Calculated properties

According to r²SCAN, a (11$\bar{2}$0)-oriented surface of Sr$_2$SbBr (R$\bar{3}$m, rhombohedral) (film thickness 4.7 Å) has an electron affinity of 2.4 eV.

According to r²SCAN, Zn2SnS4 (P-42m) has a mean electron mass of 0.23 electron masses.

According to HSE06, a neutral hydrogen interstitial in GeSi$_5$ (R3, rhombohedral) (supercell of 48 atoms, under silicon-rich conditions) (remark: doubtful: it includes the strain energy of another functional's geometry) has a defect formation energy of 1.9 eV.

According to r²SCAN+SOC, a (11$\bar{2}$0)-oriented surface of La$_3$N$_2$S (P$\bar{3}$m1, trigonal) (film thickness 7.6 Å) has a density of states within about 0.2 eV of the Fermi level of 0.491 states/eV per atom.